{"formula": "one Mn dopant at a first-layer Ir lattice site of the Ir(100) slab", "xc": "r2SCAN+rVV10 on rescaled rev-vdW-DF2 geometries", "remark": "the same calculation in rev-vdW-DF2 missed its lab check on pure metals; the real surface reconstructs, unlike this one", "energy change on replacing one Ir with Mn (free-atom Mn and solid Ir references) [eV]": -4.64, "segregation energy ΔE_seg referenced to a like site 3.8 Å beneath the surface (negative values favour this site) [eV]": -0.40}
{"formula": "InGaZnO₄ with an amorphous structure", "case": "O atom (bonded to 1 In, 1 Ga and 1 Zn; 4.00 Å from the defect) at an O vacancy (charge 0; the missing O was bonded to 2 In, 1 Ga and 1 Zn; nearest metals In at 1.8 Å, Zn at 1.9 Å, Ga at 2.2 Å, In at 2.7 Å and Zn at 3.2 Å)", "xc": "LAK on r2SCAN geometries", "remark": "such values missed their lab check; a learned potential made the glass", "oxygen-17 quadrupolar coupling C_Q [MHz]": 3.98}
{"formula": "w-GaN:Sc with Sc at 29.2% of cation sites", "case": "zero stress, single Ga₃₄Sc₁₄N₄₈ SQS, homogeneous polarization switching via the nonpolar h-BN-like phase", "xc": "DFT-LDA", "remark": "the same calculation in r2SCAN+rVV10 missed its lab check; real films switch at far lower fields", "forward intrinsic coercive field (maximum-slope estimate from the switching path) [MV/cm]": 21.4, "homogeneous-switching coercive field from the path's steepest slope, backward [MV/cm]": 21.4}
{"formula": "amorphous Ga-Zn oxide (Ga:Zn = 1:1)", "case": "O atom (bonded to 2 Ga and 1 Zn at 1.81 to 1.99 Å), defect-free, quenched sample 2", "xc": "LAK on r2SCAN geometries", "remark": "such values missed their lab check; a learned potential made the glass", "oxygen-17 quadrupolar coupling C_Q [MHz]": 5.70}
{"formula": "two-atom system of uncharged Ne and I in free space", "case": "lowest-lying state found, unrestricted orbitals", "xc": "scalar-relativistic r2SCAN", "⟨S**2⟩ at r = 0.5 Å": 0.76, "⟨S**2⟩ at r = 0.6 Å": 0.76, "⟨S**2⟩ at r = 0.7 Å": 0.75, "⟨S**2⟩ at r = 0.8 Å": 0.76, "⟨S**2⟩ at r = 0.9 Å": 0.76, "⟨S**2⟩ at r = 1 Å": 0.76}
{"formula": "Ru(0001), with a full layer of H in fcc hollows", "case": "N atom (bonded to H, and to 3 Ru of the surface) of intact adsorbed NH, coverage 0.99 per nm²", "xc": "PBEsol ΔSCF on r2SCAN+rVV10 geometries", "remark": "not checked against measurements; at best metastable, as a reacted form is lower; a bond of the surface opens", "ΔBE(N 1s) vs. N bonded to 3 H in gas-phase NH₃, after adding the work function Φ of the adsorbate-free surface [eV]": -2.78}
{"formula": "reaction MoCp2* → Mo(cyclo[CCHCHCHCH])(Cp)* + H* on Mo(111)", "xc": "optB88-vdW//rev-vdW-DF2", "remark": "this method puts whole depositions too far uphill", "ΔE of reaction with adsorbates at infinite separation [eV]": -0.19}
{"formula": "bare monoclinic HfO2(-111)", "case": "band of the Hf-Cl stretch of Cl bonded to Hf (one mode per cell) at the reacting site after the step HfCl4 → HfCl3* + Cl*, 1.3 nm² cell", "xc": "rev-vdW-DF2", "remark": "the product may have lower forms", "average length of the stretching bonds [Å]": 2.318}
{"formula": "LaMg2Ni", "sg": "Cmcm", "case": "r2SCAN structure, axes a < c < b", "xc": "r2SCAN + Boltzmann transport with a constant mean free path", "remark": "not checked against measurements", "transverse orbital magnetoresistance Δρ/ρ at Bλ = 100 T nm (averaged over three axes) [%]": 3.4, "transverse orbital magnetoresistance Δρ/ρ at Bλ = 1000 T nm (averaged over three axes) [%]": 83, "orbital contribution to the longitudinal magnetoresistance at Bλ = 100 T nm, averaged over x, y and z [%]": 1.8, "orbital contribution to the longitudinal magnetoresistance at Bλ = 1000 T nm, averaged over x, y and z [%]": 32}
{"formula": "monoclinic Hf₀.₅Zr₀.₅O₂, space group P21/c, with Ce substituted on 9.38% of the cation sublattice", "case": "fully relaxed, single Zr₁₅Hf₁₄Ce₃O₆₄ SQS", "xc": "DFT-LDA", "one third of the trace of the static dielectric tensor at fixed strain": 19.8, "smallest eigenvalue of the static ε_r tensor at zero strain change": 16.5, "middle eigenvalue of the static dielectric tensor at fixed strain": 20.3, "largest principal static dielectric constant at fixed strain": 22.4}
{"formula": "[Ru(C₆H₄O₂)(H₂O)₄]⁺ cation in water", "case": "octahedral, doublet, ligand bound by 2 phenolic O; ligand, in any protonation state: catecholate", "xc": "ωB97M-V/SMD//B3LYP-D4 with no outer waters", "lowest Wiberg bond order from Ru to the ligand's phenolic O": 0.61, "highest Wiberg bond order from Ru to the ligand's phenolic O": 0.62, "smallest Ru–O(water) Wiberg bond index (WBI)": 0.27, "maximum Ru–OH₂ Wiberg bond index": 0.34}
{"formula": "two-atom system of uncharged Zn and Ba in free space", "case": "positive sign corresponds to δ+ on Ba, lowest electronic state obtained", "xc": "scalar-relativistic r2SCAN", "dipole at 0.3 Å internuclear separation [D]": 0.71, "dipole at 0.35 Å internuclear separation [D]": 0.68, "dipole at 0.4 Å internuclear separation [D]": 0.40, "dipole at 0.45 Å internuclear separation [D]": -0.07, "dipole at 0.5 Å internuclear separation [D]": -1.20, "dipole at 0.6 Å internuclear separation [D]": 2.52}
{"formula": "the reactant complex of the gas-phase ligand exchange IrCl3 + Si2H6 → IrHCl2 + SiH3SiH2Cl", "case": "triplet", "xc": "PW6B95-D3(BJ)//ωB97X-D3(BJ)", "remark": "not checked against measurements; a run didn't converge; strong spin-orbit coupling is left out", "enthalpy relative to the separated reactants at 298 K [kJ/mol]": -128.7}
{"formula": "diamond-cubic germanium", "sg": "No. 227", "case": "Ni_Ge, growth conditions chosen to minimise the dopant's formation energy, chemical potentials of -0.52 eV (Ni) and 0 eV (Ge) referenced to the elements", "xc": "r2SCAN with HSE06 band edges", "remark": "an unsure finite-size correction; not checked against measurements", "energy of formation for net charge 0 with the electron chemical potential at the VBM [eV]": 1.75, "energy of formation for net charge -1 with the electron chemical potential at the VBM [eV]": 2.03, "energy of formation for net charge -2 with the electron chemical potential at the VBM [eV]": 2.65, "defect formation enthalpy with the Fermi energy at midgap [eV]": 1.65}
{"formula": "rearranged OH-bearing amorphous SiO₂ surface at an adsorbed HF coverage of 0.7 nm⁻²", "case": "1.45 nm² supercell", "xc": "rev-vdW-DF2//r2SCAN+rVV10", "remark": "a rebuilt layer, which a real surface needn't reach; one patch of a glass that a learned potential made", "shift of the vacuum level from the unmodified surface, relative to the potential deep in the slab [eV]": 0.34}
{"formula": "(201)[010] symmetric tilt grain boundary in θ-CuAl2", "xc": "PBEsol + Landauer transport", "remark": "the same calculation in r2SCAN missed its lab check on pure metals' clean boundaries; may include another fault beside the boundary", "RA product [fΩ m²]": 0.832, "average electron reflection coefficient [%]": 45.0, "areal Landauer conductance [×10¹⁵ S/m²]": 0.5410}
{"formula": "two-atom system of uncharged V and Nb in free space", "case": "lowest-lying state found, unrestricted orbitals", "xc": "scalar-relativistic CCSD(T)", "remark": "less sure, as one determinant describes the pair poorly; unlike r2SCAN's", "difference between the numbers of majority- and minority-spin electrons at 1.8 Å": 2}
{"formula": "the gas-phase dissociative electron attachment e⁻ + Mo(O)H2 → Mo(O)H + H⁻", "xc": "PBE0-D3(BJ)//ωB97X-D3(BJ)", "remark": "not checked against measurements", "thermodynamic threshold energy at 0 K [eV]": 2.26}
{"formula": "layer of C adatoms on the Si-terminated C49-TiSi₂(021) surface (a < c < b setting)", "case": "supercell area of 1.36 nm²", "xc": "optB88-vdW//rev-vdW-DF2", "remark": "not checked against measurements", "adlayer formation energy per adsorbate at 0.7/nm², with gaseous CH₄ and H₂ as reference states [eV]": 1.21, "adlayer formation energy per adsorbate at 2.2/nm², with gaseous CH₄ and H₂ as reference states [eV]": 1.21, "adlayer formation energy per adsorbate at 3.7/nm², with gaseous CH₄ and H₂ as reference states [eV]": 1.20, "adlayer formation energy per adsorbate at 5.9/nm², with gaseous CH₄ and H₂ as reference states [eV]": 1.59, "adlayer formation energy per adsorbate at 7.4/nm², with gaseous CH₄ and H₂ as reference states [eV]": 1.70}
{"formula": "CH₂CC/δ-Ni₂Si(100) (Ni-terminated, axes b < a < c)", "xc": "RPBE//rev-vdW-DF2", "remark": "the same calculation in rev-vdW-DF2 missed its lab check", "formation energy relative to CH₄(g) and H₂(g) [eV]": 5.26}
{"formula": "gas-phase addition pathway from WO₂Cl₂ + SiH₄ to WO(SiH₃)(OH)Cl₂", "xc": "transition-state theory with Eckart tunneling on ωB97M-V//ωB97X-D3(BJ)", "remark": "not checked against measurements; may be far slower at low pressure", "log10 of the per-collision reaction probability at 100 °C in the high-pressure limit": -26.6, "log10 of the per-collision reaction probability at 200 °C in the high-pressure limit": -21.9, "log10 of the per-collision reaction probability at 300 °C in the high-pressure limit": -18.8, "log10 of the per-collision reaction probability at 400 °C in the high-pressure limit": -16.5}
{"formula": "bare CoSi2(111), ending in a Si-Co-Si trilayer", "case": "Mo atom (bonded to 2 O and 2 Cl, and to 3 Co and 2 Si of the surface) of intact adsorbed MoO2Cl2, coverage 0.91 per nm²", "xc": "RPBE ΔSCF on r2SCAN+rVV10 geometries", "remark": "not checked against measurements; partly dissociated, with a bond stretched by over 18%; less sure for a transition metal in a compound", "vacuum-referenced Mo 3d5/2 binding-energy shift (work function of the adsorbate-free surface added) vs. gas-phase MoO₂Cl₂ (Mo bonded to 2 O and 2 Cl) [eV]": -5.61}
{"formula": "gas-phase reaction TiCl3(dmp) → TiCl3 + dmp", "case": "dmp: 3-dimethylaminopropyl", "xc": "a collision-limit estimate on CCSD(T)//PBE0-D3(BJ)", "remark": "not checked against measurements", "log10 of the upper limit to the high-pressure-limit rate constant (s⁻¹) at 200 °C": -11.1, "log10 of the upper limit to the high-pressure-limit rate constant (s⁻¹) at 300 °C": -5.5, "log10 of the upper limit to the high-pressure-limit rate constant (s⁻¹) at 400 °C": -1.6}
{"formula": "silicon-I", "case": "Sb_Si–Siᵢ complex, charge 0, spin 1/2, about Cs symmetry, nucleus: Sb with 2 Si at 2.45 to 2.47 Å, part of the defect and with the most spin", "xc": "DD-PBE0 on HSE06 geometries", "e²qQ/h for ¹²¹Sb [MHz]": -316, "atomic spin population (Voronoi partitioning) [electrons]": 0.372}